Simulation summary

compound & symmetry & theory & DOS within ~0.2 eV of E_F [states/eV per atom] \\
\hline
TaHfS2Se2 & C2/m, #12 & OFR2 & 0.370 \\